1. non-crystalline In–Ga–Zn oxide with [In]:[Ga]:[Zn] = 4:2:3, H atom (of a hydroxyl; nearest O at 1.013 and 1.58 Å; its O has In at 2.08 Å (which has 5 O), In at 2.10 Å (6 O)) at interstitial H (charge -1; as a hydroxyl; nearest metals In at 2.6 Å, In at 2.7 Å, In at 2.8 Å, In at 2.8 Å and Zn at 3.1 Å): LAK on r²SCAN geometries (remark: such values missed their lab check, which had only other elements; a learned potential made the glass; it may ionize in a larger cell; metals trap two of the electrons, and in HSE06 such forms are almost never as stable as charge +1; includes a lasting rearrangement of the glass) C_Q(²H) 0.160 MHz, quadrupole asymmetry parameter η 0.15
2. wet chemical oxidation of the Si-Si bond in silicon (cluster model Si(OH)3-SiH3) by aqueous ClO⁻, etchant conc. 1 M, single-step oxidation, 3 added explicit H₂O: ωB97M-V/SMD//B3LYP-D4 (remark: this method missed its lab check) ΔG‡ component at 25 °C from the electronic energy in vacuum -88.1 kJ mol⁻¹, implicit solvation term in ΔG‡ (25 °C) 51.5 kJ mol⁻¹, zero-point component ΔE_ZPE of the Gibbs activation energy at 25 °C 13.1 kJ mol⁻¹, ΔH‡_thermal (25 °C, excl. ZPE) -3.0 kJ mol⁻¹, ΔG‡ − ΔH‡ at 25 °C (entropic term, −TΔS‡) 61.2 kJ mol⁻¹